Calculated properties

CdGa4P4S in R3m, No. 160; MPB, on r²SCAN with the gap of HSE06; minimum pitch between two waveguides at 1550 nm 1289 nm
CdZnTeS in R3m, No. 160; MPB, on r²SCAN+rVV10 with the gap of HSE06; minimum pitch between two waveguides at 1550 nm 1573 nm
InGaN2 in Pmc21; MPB, on r²SCAN with the gap of HSE06; minimum pitch between two waveguides at 1550 nm 1681 nm
Zn3Al2S6 in R3, No. 146, gap: HSE06, wavelength: 1550, height: 310; an index that was given by hand (remark: with an index that was given by hand); minimum pitch between two waveguides at 1550 nm 1987 nm; max. principal RI (λ = 1550 nm) 2.24
Ga7Te10 in R32; MPB, on r²SCAN+rVV10 with the gap of HSE06; minimum pitch between two waveguides at 1550 nm 1191 nm
MgAl2SiN4 in I-42m; MPB, on r²SCAN with the gap of HSE06; minimum pitch between two waveguides at 1550 nm 2440 nm
3R-gallium(II) selenide; MPB, on r²SCAN with the gap of HSE06; minimum pitch between two waveguides at 1550 nm 1407 nm
LiGeSbSe3 in P1, No. 1, gap: G0W0, wavelength: 1550, height: 310; MPB, on r²SCAN+rVV10 with the gap of G0W0@r²SCAN; minimum pitch between two waveguides at 1550 nm 660 nm
LaGaTe2 in P21/m, No. 11; MPB, on r²SCAN+rVV10 with the gap of HSE06; minimum pitch between two waveguides at 1550 nm 875 nm
Cd4ZnTe5 in R3m, No. 160; MPB, on r²SCAN with the gap of HSE06; minimum pitch between two waveguides at 1550 nm 1410 nm
AgHgSeF in Pmma, No. 51; MPB, on r²SCAN with the gap of HSE06; minimum pitch between two waveguides at 1550 nm 1533 nm
AgHgTeF in Pmma, No. 51; MPB, on r²SCAN with the gap of HSE06; minimum pitch between two waveguides at 1550 nm 1292 nm